Task: estimate the r2SCAN+rVV10 result for CaPbHfZrO₆ [Cm] (remark: doubtful: the cell and its end members may not have kept one structure).
Answer: ΔE_mix vs. Imm2 CaPbHf₂O₆ and Imm2 CaPbZr₂O₆ 0.131 meV/atom